- a free-standing (001) film of 6 cation layers cut from monoclinic (P21/c) Hf0.5Zr0.5O2, Hf and Zr in alternate planes, with 1 × (O replaced by 2 Cl) on each face per 27 Å² cell: HSE06 on r2SCAN+rVV10 geometries (remark: not checked against measurements) surface energy (mean of both faces, relative to the crystal and free HCl and H2O at 0 K) 0.69 J m⁻², E_rel w.r.t. bulk monoclinic P21/c, HCl(g) and H2O(g) at 0 K 191.5 meV per cation, E_rel of the parent crystal (reference: bulk monoclinic P21/c) 0.1 meV per cation, oxygen-to-chlorine substitution energy of the bare film per O replaced by 2 Cl (reactant HCl, byproduct H2O, negative if favorable) -1.410 eV, size of the vacuum-level shift from one face to the other 0.44 eV, ionization potential change ΔI compared with the bare slab (bulk valence band top to vacuum level, both faces averaged) 0.73 eV
- a free-standing (-101) film of 8 cation layers cut from monoclinic (P21/c) ZrO2, with 4 H2O taken up on each face per 35 Å² cell: LDA on r2SCAN+rVV10 geometries (remark: the same calculation in r2SCAN+rVV10 missed its lab check) surface energy (mean of both faces, relative to the crystal and free H2O at 0 K) -1.08 J m⁻², mean H2O uptake energy per molecule, relative to the adsorbate-free film (negative if downhill) -1.436 eV